We ran DFT-LDA on ordered Hf₀.₅Zr₀.₅In (010) (P2₁/m, No. 11) (thickness t = 8.2 Å) and found that its work function is 4.33 eV.
We ran rev-vdW-DF2 on TiIrO₄ (100) (Cmmm, No. 65) (thickness t = 12.7 Å) and found that its work function is 6.04 eV.
We ran DFT (PBE) on Br_Se in a sheet of ordered GaSe₀.₅S₀.₅ (1 of 8 replaced) (remark: doubtful: the k-mesh, or the interpolation on it, may be too coarse) and found that its work function is 3.88 eV.
When the (100) surface of WGeSi (C2/m) (16.0 Å film) is calculated with DFT (PBEsol), the work function is 4.57 eV.
When TaSiC₂ (112̄0) (P6₃mc, No. 186) (thickness t = 4.8 Å) is calculated with DFT (PBEsol), the work function is 4.27 eV.
We ran DFT (PBEsol) on the (110) surface of PdIn (Pm-3m) (11.5 Å film) and found that its work function is 4.60 eV.
We ran DFT (PBE) on the (101) surface of dicobalt boride (Co₂B) (I4/mcm, No. 140) (thickness t = 8.1 Å) and found that its work function is 4.69 eV.
We ran DFT (PBE) on LaCu₂Ge₂ (100) (I4/mmm, No. 139) (thickness t = 4.2 Å) and found that its work function is 3.92 eV.
When the (11-20) surface of MgZnO2 (R-3m) (4.6 Å film) is calculated with DFT (PBE), the work function is 4.57 eV.
When a 2D form of ZrSnS₂Se₂ (Pm, No. 6) (N = 2 layers) is calculated with DFT (PBEsol) (remark: doubtful), the work function is 6.03 eV.
When a 2D form of alpha-titanium nitride iodide (1L) is calculated with DFT-LDA, the work function is 5.55 eV.
We ran DFT (PBE) on C54 titanium digermanide (001) (thickness t = 4.4 Å) and found that its work function is 3.81 eV.
When CoCuAl (110) (F4̄3m, No. 216) (thickness t = 3.9 Å) is calculated with DFT (PBE), the work function is 4.12 eV.
When ScHf₂C₃ (101̄0) (P3̄m1, No. 164) (thickness t = 8.5 Å) is calculated with DFT (PBEsol), the work function is 3.86 eV.
When CoCuSi₂ (100) (Pmn2₁, No. 31) (thickness t = 12.0 Å) is calculated with DFT-LDA, the work function is 4.95 eV.
When the (010) surface of rammelsbergite (nickel diarsenide) (thickness t = 11.5 Å) is calculated with DFT (PBEsol), the work function is 4.88 eV.
We ran r2SCAN+rVV10 on epsilon-Ag₃Sn (100) (thickness t = 9.8 Å) and found that its work function is 4.57 eV.
We ran DFT (PBEsol) on CoNi₂Cu (110) (Pmm2, No. 25) (thickness t = 4.0 Å) and found that its work function is 5.10 eV.
When ordered Ta₀.₅Nb₀.₅Te₄ (100) (P422, No. 89) (thickness t = 19.4 Å) is calculated with DFT (PBEsol), the work function is 4.67 eV.
We ran DFT (PBEsol) on V_S× in a sheet of NbSSe (36-atom simulation cell) (remark: doubtful) and found that its work function is 5.44 eV.
When a slab cut parallel to the (112̄0) plane of ordered Hf₀.₅Zr₀.₅ (ca. 8 Å thick) is calculated with DFT (PBEsol), the work function is 3.19 eV.
We ran DFT-LDA on YSn₃ (111) (Pm3̄m, No. 221) (thickness t = 5.3 Å) and found that its work function is 4.13 eV.
When Mn₃Ge (111) (Pm3̄m, No. 221) (thickness t = 8.3 Å) is calculated with WC, the work function is 4.41 eV.
We ran r2SCAN meta-GGA on AgAl₅ (100) (C2/m, No. 12) (thickness t = 14.0 Å) and found that its work function is 4.08 eV.